Q: What does GGA-PBEsol give for a neutral missing Co atom (VCo) (14-fold site) in tetragonal Co4FeGa3 (P4/mmm) (32-atom host supercell) (remark: doubtful)?
A: The net spin magnetization integrated over the cell is 19.01 Bohr magnetons.